First-principles data

| formula | space group | case | theory | remark | result |
|---|---|---|---|---|---|
| monoclinic hafnium(IV) oxide | P2<sub>1</sub>/c | Cu<sub>i</sub>–La<sub>Hf</sub> center, M<sub>tot</sub> = 0 μ_B at q = +2, M<sub>tot</sub> = 1 μ_B at q = +1, metastable state at q = +1 | r²SCAN | this method missed its lab check | double donor level (+/2+) above E<sub>v</sub> 0.63 eV; double donor level (+/2+) below E<sub>c</sub> 3.95 eV |
| diamond (carbon) | - | V<sub>C</sub>–B<sub>C</sub> center, spin magnetic moments of 1 and 0 μB in charge states -2 and -3, respectively | HISS | the pair isn't bound at some charges; an unsure charge correction; this method missed its lab check | triple acceptor level (3−/2−) above E<sub>v</sub> 5.62 eV; triple acceptor level (3−/2−) below E<sub>c</sub> 0.40 eV |
| HfZrO4 | Pc | Ta on Hf's site, polar orthorhombic phase, Hf and Zr in alternate (001) planes, charge 0, spin 1/2, about C1 symmetry, nucleus: O with 1 Ta at 2.04 Å, 1 Zr at 2.14 Å and 1 Hf at 2.15 Å, 2.04 Å from the atom with the most spin | PBEsol on HSE06 geometries | - | a<sub>iso</sub>(¹⁷O) 4.24 MHz; A<sub>dip</sub>(¹⁷O) (A∥ = A<sub>iso</sub> + 2A_dip) -2.80 MHz; ¹⁷O quadrupolar coupling constant C<sub>Q</sub> 2.26 MHz; net unpaired spin inside the atomic Voronoi polyhedron 0.037 electrons |
| amorphous In-Ga-O with In:Ga = 1:1 | - | In atom (bonded to 5 O; 3.89 Å from the defect) at an O vacancy holding one H (charge +1; as H on metal; the missing O was bonded to 3 Ga; nearest metals Ga at 1.7 Å, Ga at 2.0 Å, Ga at 2.3 Å, Ga at 3.3 Å and In at 3.5 Å) | r²SCAN | not checked against measurements; a learned potential made the glass; without the cell's charged background, about 0.2 eV higher per unit of positive charge; with the core hole its sign may differ | initial-state In 1s core-level shift (CLS) from the mean In binding energy in the defect-free film 0.01 eV; initial-state contribution to the In 1s binding energy shift, referenced to the same atom with no defect present -0.04 eV |
| α-Al2O3 | R-3c | Zn on Al's site next to Zn on Al's site, charge 0, spin 1, about Ci symmetry, nucleus: O with 4 Al at 1.87 to 2.01 Å, 2.59 Å from the atom with the most spin, mean of 2 alike | HSE06 | HSE06, which gave the structure, may spread the hole too far | l = 1 component of the spin population in the atom's PAW sphere 0.064 electrons |
| hydroxylated MgO(111), with 13.1 bridging OH per nm² | - | recoil ejection of H from the surface, T = 0 K, cell area A = 0.91 nm², E<sub>recoil</sub> = 5.644 eV, outward and ⊥ surface, outermost H bound to 1 surface O, single trajectory | r²SCAN molecular dynamics | - | H restoring force (t = 1.81 fs) 5.85 eV/Å; H restoring force (t = 4.72 fs) 1.97 eV/Å; H restoring force (t = 9.66 fs) 0.54 eV/Å; H restoring force (t = 16.9 fs) 0.18 eV/Å |
| α-cristobalite SiO2(101) with 4.9 single silanols per nm² | - | C atom (in a molecule with no bond to the surface; bonded to H, C and N; one of 2 alike) of intact adsorbed imidazole, coverage 0.61 per nm² | PBEsol ΔSCF on r²SCAN+rVV10 geometries | not checked against measurements | core-level C 1s binding-energy shift (relative to C bonded to H, C and N in gaseous imidazole, a mean over 2 such atoms) -0.32 eV |
| fluorinated wurtzite ZnO(10-10) (F coverage 11.9 nm⁻²) | - | C atom (bonded to H and 2 C) of intact adsorbed acetylacetone (enol), coverage 0.75 × 10¹⁴ cm⁻² | HSE06 ΔSCF on r²SCAN+rVV10 geometries | not checked against measurements; the surface is metastable, as it has a lower form; at best metastable, as a reacted form is lower; a bond of the surface opens | ΔBE(C 1s) vs. C bonded to H and 2 C in Hacac(g) 1.22 eV |
| cluster of 2 Ta atoms on Si(111) terminated by a single H on each top Si atom | - | energetically lowest form found, including reactive binding to the surface | rev-vdW-DF2 | the same calculation in r2SCAN+rVV10 missed its lab check; it reacts with the surface, and a lower structure may well be missing | energy released per atom when isolated adatoms aggregate into the cluster (positive if exothermic) 0.66 eV |
| the gas-phase ion-pair formation e⁻ + NbCl5(NCMe) → NbCl5⁻ + MeCN⁺ + e⁻ | - | NCMe: acetonitrile | r²SCAN-D4//ωB97X-D3(BJ) | not checked against measurements | 0 K thermochemical threshold energy 9.46 eV |
| amorphous In-Zn-O with In:Zn = 1:5 | - | O atom (neighbours Zn at 1.94 Å (which has 4 O), Zn at 1.98 Å (4 O), Zn at 2.02 Å (3 O), Zn at 2.07 Å (4 O); 2.95 Å from the defect) at an O vacancy holding one H (charge +1; as H on metal; the missing O was bonded to 1 In and 3 Zn; nearest metals Zn at 2.0 Å, Zn at 2.2 Å, In at 2.6 Å, Zn at 2.7 Å and Zn at 3.2 Å) | r²SCAN | such values missed their lab check; a learned potential made the glass | oxygen-17 quadrupolar coupling C_Q -1.71 MHz; quadrupole asymmetry parameter η 0.27 |
| amorphous In-Ga-Zn-O (In:Ga:Zn = 4:1:1) | - | O atom (of a hydroxyl; neighbours In at 2.20 Å (which has 6 O), In at 2.32 Å (6 O); H at 0.980 Å; 0.98 Å from the defect) at interstitial H (charge -1; as a hydroxyl; nearest metals In at 2.5 Å, In at 2.7 Å, In at 2.8 Å, In at 3.2 Å and In at 3.3 Å) | HSE06 on r²SCAN geometries | such values missed their lab check; a learned potential made the glass; metals trap two of the electrons, and in HSE06 such forms are almost never as stable as charge +1; includes a lasting rearrangement of the glass | oxygen-17 quadrupolar coupling C_Q 6.44 MHz; quadrupole asymmetry parameter η 0.57 |
| hexagonal InN (P63mc) in which Te substitutes for 1.39% of the N (dopant concentration 4.5×10²⁰ cm⁻³) | - | regularly spaced neutral dopants, constrained to the pristine r2SCAN cell, no SO coupling | LAK on r²SCAN geometries | not checked against measurements | doped-to-undoped band velocity ratio at the Fermi surface, corrected for supercell band folding 1; Fermi-surface spectral weight of the unfolded band 97 %; Te character of the band at the Fermi surface 0.7 %; pre-doping band weight on the replaced atom at E<sub>F</sub> 0.8 % |
| zinc-blende Si<sub>0.5</sub>Ge<sub>0.5</sub> | - | vanadium interstitial, an ordered alloy, charge 0, spin 1/2, about C3v symmetry, nucleus: Ge with 4 Si at 2.40 to 2.48 Å and 1 V at 2.78 Å, 2.78 Å from the atom with the most spin, mean of 3 alike | r²SCAN on HSE06 geometries | the ground state is unsure; the isotropic part lacks core polarization | isotropic component of the germanium-73 hyperfine tensor -3.14 MHz; uniaxial part (A∥ − A<sub>iso</sub>)/2 of the Ge-73 hyperfine tensor -3.12 MHz |
| amorphous In-Ga-Zn-O (In:Ga:Zn = 1:4:1) | - | Ga atom (bonded to 4 O at 1.78 to 1.94 Å), quenched structure 6, no defects | HSE06 on r²SCAN geometries | such values missed their lab check; a learned potential made the glass | C_Q (e²qQ/h) of ⁷¹Ga 25.0 MHz |
| amorphous In-Ga-O with In:Ga = 2:1 | - | In atom (bonded to 6 O; to 5 O without the defect; 3.98 Å from the defect) at interstitial H (charge -1; as H on metal; nearest metals In at 1.9 Å, In at 2.3 Å, Ga at 3.0 Å, Ga at 3.1 Å and In at 3.2 Å) | r²SCAN | not checked against measurements; a learned potential made the glass; usually not the lowest form at this charge; without the cell's charged background, about 0.2 eV higher per unit of positive charge; with the core hole its sign may differ | initial-state In 1s core-level shift (CLS) from the mean In binding energy in the defect-free film 0.12 eV; initial-state contribution to the In 1s binding energy shift, referenced to the same atom with no defect present -0.20 eV |